Sr2RhPtGa4 intermetallic [#38]; r2SCAN; interband ε2 at 0.5 eV: 53; interband ε2 at 0.75 eV: 37; interband ε2 at 1 eV: 31; interband ε2 at 1.25 eV: 26; interband ε2 at 1.5 eV: 20; interband ε2 at 2 eV: 11